First-principles data

| Crystal | Space group | Functional | Result |
|---|---|---|---|
| ordered Hf0.5Zr0.5IrAs | #6 | r²SCAN | electron DOS mass m_de 0.062 m_e; effective density of states in the conduction band at 300 K 3.8e+17 cm^-3; energy separation between the two lowest conduction bands 1.27 eV; m_h* 0.45 m_e; DOS effective mass m*_DOS (holes) 1.6 m_e; effective density of states for holes at T = 300 K 4.9e+19 cm^-3 |
| Cu6GaPd12 | #148 | r²SCAN | DOS(E_F) 0.65 per eV per atom |
| Ca5PtAu2 | Pbam | r²SCAN | visible light transmittance of a 10 nm film 43 %; hyperbolic bandwidth 0.00 eV; average imaginary part of the interband relative permittivity (800–2500 nm) 34 |
| AgMnZn | #129 | r²SCAN | modulus of rigidity (G) 30.3 GPa; elastic modulus (E) 82.0 GPa; Poisson's ratio (μ) 0.35; theoretical density 8.27 g cm⁻³; bulk modulus (K) 93.5 GPa; A^U 8.2 |
| Y4MgAgAl2 | R-3m | r²SCAN | optical dielectric constant (real part, 633 nm) -0.69; absorptive part ε_2 of the complex permittivity for 633 nm light 21 |
| CrP2Se7Tl | #5 | r2SCAN+rVV10 shifted to the HSE06 gap | refractive index n_c at 589 nm 3.02; n_b(589 nm) 3.20; n(589 nm) for E ⊥ bc 3.37 |
| Cl6GaNaU | #163 | r2SCAN+U | average partial charge on sodium by Bader partitioning 0.89 e; average partial charge on gallium by Bader partitioning 0.81 e; average partial charge on uranium by Bader partitioning 2.44 e; average partial charge on chlorine by Bader partitioning -0.69 e |
| Ga2MgNi3 | #191 | r²SCAN | closest Ni–Ga contact distance 2.42 Å; closest Mg–Ni contact distance 2.53 Å |
| AgCuIn2Se2Te2 | #5 | r2SCAN+rVV10 | C11 79.7 GPa; C12 45.4 GPa; C13 30.9 GPa; C22 66.8 GPa; C23 46.9 GPa; C33 84.9 GPa |
| Au4Bi2InSn | #74 | r²SCAN | lightness (L*) 92; CIELAB red-green coordinate a* 0.00; yellowness (b*) -1; CIELAB chroma 1 |
| LaOS | Cmce | r²SCAN | electron DOS mass m_de 4.4 m_e; effective density of states in the conduction band at 300 K 2.3e+20 cm^-3; energy separation between the two lowest conduction bands 0.00 eV; m_h* 0.87 m_e; DOS effective mass m*_DOS (holes) 2.0 m_e; effective density of states for holes at T = 300 K 7.1e+19 cm^-3 |
| Li2N4ReY | #5 | r²SCAN | energy above the ground-state hull 80 meV atom⁻¹; cohesive energy (E_coh) 5.16 eV per atom; theoretical density 5.07 g cm⁻³; E_form (SOC) -0.900 eV per atom |